First-principles data

At the PBE level, Ba2TiNbS6 (10-10) (P-3m1, No. 164) (5.8 Å film) (remark: doubtful: it includes the strain energy of another functional's geometry) shows a surface formation energy of 0.3 J/m2. At the PBE level, PdTeSe (11-20) (P3m1, No. 156) (4.0 Å film) shows a surface formation energy of 0.4 J/m2. According to MACE-MPA-0 (machine-learned potential), the (001) face of HZO (HfZrO4) (P21, No. 4) (10.4 Å film) has a surface formation energy of 2.1 J/m2. According to PBE, HfCoNiSi2 (100) (I-4m2, No. 119) (5.5 Å film) has a surface formation energy of 2.5 J/m2. According to PBE, Na5Cl3I2 (100) (C2/m, No. 12) (6.1 Å film) has a surface formation energy of 0.3 J/m2. According to PBE, CoNiSi2 (010) (Pmc21, No. 26) (17.2 Å film) (remark: doubtful: it includes the strain energy of another functional's geometry) has a surface formation energy of 3.1 J/m2. At the WC level, Hf3C2N (001) (I4/mmm, No. 139) (6.9 Å film) (remark: doubtful: it includes the strain energy of another functional's geometry) shows a surface formation energy of 2.0 J/m2. According to TPSS, rutile germania (100) (P42/mnm, No. 136) (4.4 Å film) (remark: doubtful: it includes the strain energy of another functional's geometry) has a surface formation energy of 0.9 J/m2.